{"formula": "Cd₂Mg₄S₅Se", "sg": "P3m1, trigonal", "xc": "GGA-PBEsol", "mean electron mass [electron masses]": 0.21}